WAl12 (space group Im-3, cubic), neutral boron at an interstitial site (B_i), 26-atom cell, Al-rich by PBE → formation enthalpy 0.9 eV
Al6As5Sb (space group P3m1, trigonal), neutral vacant arsenic site (Va_As) (site 2 of 5), 36-atom cell, from the pure elements by PET-OMat-S (machine-learned potential) → formation enthalpy 3.5 eV
ZrTi2N3 (space group P-3m1, trigonal), neutral vacant nitrogen site (Va_N) (next to 6 Ti), 24-atom cell, from the pure elements by PBE → formation enthalpy 2.6 eV
TlGeI3 (space group Cmcm, orthorhombic), neutral germanium antisite on the iodine site (Ge_I) (site 2 of 2), 30-atom cell, from the pure elements by r2SCAN+rVV10 (remark: doubtful: it includes the strain energy of another functional's geometry) → formation enthalpy 3.3 eV
Ti2GaC MAX phase (space group P63/mmc, hexagonal), neutral oxygen at an interstitial site (O_i), 32-atom cell, from the pure elements by PBEsol → formation enthalpy -2.8 eV
B1 InN, neutral vacant nitrogen site (Va_N), 32-atom cell, In-rich by PBE+D4 (remark: doubtful: it includes the strain energy of another functional's geometry) → formation enthalpy 1.6 eV
A15 Mo3Ga (space group Pm-3n, cubic), neutral vacant gallium site (Va_Ga), 32-atom cell, Mo-rich by PBE → formation enthalpy 2.7 eV
Co2PtNi3Si6 (space group Pm, monoclinic), neutral vacant nickel site (Va_Ni) (site 2 of 3), 24-atom cell, from the pure elements by SevenNet-l3i5 (machine-learned potential) → formation enthalpy 1.2 eV
CdBiO2Br (space group P21/m, monoclinic), neutral vacant cadmium site (Va_Cd), 30-atom cell, from the pure elements by AM05 (remark: doubtful: it includes the strain energy of another functional's geometry) → formation enthalpy 5.3 eV
Ge3N4 (space group P31c, trigonal), neutral copper at an interstitial site (Cu_i), 28-atom cell, N-rich by revPBE (remark: doubtful: it includes the strain energy of another functional's geometry) → formation enthalpy 3.3 eV
PbZnO2 (space group P4/nmm, tetragonal), neutral vacant oxygen site (Va_O) (next to 4 Pb), 32-atom cell, from the pure elements by vdW-DF-cx (remark: doubtful: it includes the strain energy of another functional's geometry) → formation enthalpy 3.6 eV
ordered Cd0.5Zn0.5S (space group P3m1, trigonal), neutral vacant sulfur site (Va_S) (next to 3 Cd and 1 Zn), 36-atom cell, from the pure elements by PBE → formation enthalpy 2.0 eV
SnSi3C4 (space group P3m1), neutral Si vacancy (site 2 of 3), under -1.5% of biaxial strain in the (0001) plane (on the ordered crystal's own axes), 32-atom cell, from the pure elements by PBEsol → formation enthalpy 7.4 eV
RuGe (space group Pm-3m, cubic), neutral vacant ruthenium site (Va_Ru), 32-atom cell, Ru-rich by LDA (remark: doubtful: it includes the strain energy of another functional's geometry) → formation enthalpy 1.5 eV
hexagonal delafossite ScCuO2, neutral vacant oxygen site (Va_O), 32-atom cell, from the pure elements by SevenNet-l3i5 (machine-learned potential) → formation enthalpy 5.4 eV
W3AlMo2N6 (space group Cm), neutral Mo vacancy (site 2 of 2), 36-atom cell, from the pure elements by r2SCAN (remark: doubtful: it includes the strain energy of another functional's geometry) → formation enthalpy 0.0 eV
ordered PtGe0.25Si0.75 (space group Pm, monoclinic), neutral vacant platinum site (Va_Pt) (site 1 of 4), 32-atom cell, from the pure elements by r2SCAN+D3(BJ) (remark: doubtful: it includes the strain energy of another functional's geometry) → formation enthalpy 2.1 eV
Sr2HfZrO6 (space group C2/m, monoclinic), neutral native oxygen interstitial (O_i), 30-atom cell, from the pure elements by PBE (remark: doubtful: it includes the strain energy of another functional's geometry) → formation enthalpy 1.2 eV
ordered In0.25Al0.75N (space group P3m1, trigonal), neutral oxygen at an interstitial site (O_i), 32-atom cell, from the pure elements by SCAN (remark: doubtful: it includes the strain energy of another functional's geometry) → formation enthalpy 0.4 eV
CuSnF6 (space group P-1, triclinic), neutral vacant fluorine site (Va_F) (site 3 of 3), 32-atom cell, from the pure elements by SevenNet-l3i5 (machine-learned potential) → formation enthalpy 3.0 eV
Li5ScN2Te (space group P4/mmm, tetragonal), neutral native lithium interstitial (Li_i), 36-atom cell, from the pure elements by PET-OMat-S (machine-learned potential) → formation enthalpy 0.0 eV
TiSnS3Se (space group P3m1, trigonal), neutral native tin interstitial (Sn_i), 24-atom cell, from the pure elements by PBEsol (remark: doubtful: it includes the strain energy of another functional's geometry) → formation enthalpy 0.4 eV
Cu (space group Fm-3m, cubic), neutral nitrogen at an interstitial site (N_i), 27-atom cell, from the pure elements by PBEsol → formation enthalpy 1.9 eV
KMo3Se3 (space group P63/m, hexagonal), neutral vacant molybdenum site (Va_Mo), 28-atom cell, from the pure elements by LDA (remark: doubtful) → formation enthalpy 2.2 eV
Bi2Te2Se (space group R3m, rhombohedral), neutral vacant bismuth site (Va_Bi) (next to 3 Se and 3 Te), 35-atom cell, from the pure elements by PET-OMat-S (machine-learned potential) (remark: doubtful: it includes the strain energy of another functional's geometry) → formation enthalpy 1.6 eV
Zr4CN3 (space group Pm-3m, cubic), neutral carbon antisite on the nitrogen site (C_N), 32-atom cell, from the pure elements by SevenNet-l3i5 (machine-learned potential) → formation enthalpy 1.5 eV
GaTe, neutral vacant tellurium site (Va_Te) in a sheet, 36-atom cell, Ga-rich by WC (remark: doubtful: it includes the strain energy of another functional's geometry) → formation enthalpy 1.7 eV
Li6LaYBi4 (space group P2/m, monoclinic), neutral yttrium antisite on the lithium site (Y_Li) (site 3 of 4), 24-atom cell, from the pure elements by PBE → formation enthalpy 0.3 eV
GeSb2SeTe3 (space group R3m, rhombohedral), neutral native antimony interstitial (Sb_i), 28-atom cell, from the pure elements by PET-OMAD-S (machine-learned potential) → formation enthalpy 1.5 eV
TiCrCo4 (space group F-43m, cubic), neutral cobalt antisite on the titanium site (Co_Ti), 24-atom cell, from the pure elements by SevenNet-0 (machine-learned potential) → formation enthalpy 2.1 eV
In6PAs5 (space group Cm), neutral In-on-As antisite (site 4 of 5), 36-atom cell, from the pure elements by AM05 (remark: doubtful: it includes the strain energy of another functional's geometry) → formation enthalpy 2.2 eV
MgSnSb2 (space group R3m, rhombohedral), neutral vacant magnesium site (Va_Mg), 28-atom cell, from the pure elements by PBEsol → formation enthalpy 1.6 eV